HfO2 (hafnia) in No. 29, strontium–strontium defect pair (SrHf–SrHf), charge -1, spin 1/2, about C1 symmetry, nucleus: Hf with 7 O at 2.01 to 2.29 Å, 2.09 Å from the atom with the most spin by HSE (remark: the electron may be partly the host's own; the isotropic part lacks core polarization) → ¹⁷⁷Hf principal hyperfine coupling constant (smallest in magnitude) -23.2 MHz, ¹⁷⁷Hf principal hyperfine coupling constant (middle by magnitude) -23.7 MHz, largest-magnitude principal value of the ¹⁷⁷Hf hyperfine tensor -26.1 MHz